Simulation summary

Calculations on Na5CuN2 (space group I4/mmm, no. 139) with r²SCAN (remark: doubtful: the cell and its end members may not have kept one structure) yield an energy of mixing from Cu3N and Na3N in the Pm-3m structure of -100.4 meV/atom.